r2SCAN gives Sc6In2CN (Fm-3m) a computed electronic band gap of 0.0 eV.
PBEsol predicts that a (110)-oriented tetragonal TiCrN$_2$ surface (P4/mmm) (8.3 Å film) has a DOS within ~0.2 eV of E$_F$ of 0.501 states/eV per atom, a spin polarization around the Fermi energy of 37.50 % and a largest on-site spin moment of 2.152 μB.
PBE predicts that tetragonal Li$_2$PtH$_4$ (I4/mmm) has an atomic volume of 10 Å3/atom.
PBE gives AlGa2Nb3N8 (Pm) (remark: doubtful) a hole effective mass (harmonic mean over directions) of 1.514 m_e.
PBE gives the neutral phosphorus vacancy in orthorhombic ordered InP$_{0.25}$As$_{0.75}$ (Cmm2) (32-atom cell, from the pure elements) (remark: doubtful) a defect formation enthalpy ΔH$_f$ of 2.4 eV.
PBE predicts that trigonal TaW$_3$CN$_3$ (P3m1) has an enthalpy of formation of -0.3 eV per atom.
PBE gives a (001)-oriented rock-salt InN surface (Fm-3m) (4.7 Å film) (remark: doubtful: it includes the strain energy of another functional's geometry) a γ$_{surf}$ of 0.7 J m⁻².
LDA gives monoclinic In$_3$Al$_3$SbP$_5$ (Cm) (remark: doubtful) an effective mass of electrons of 0.11 m_e.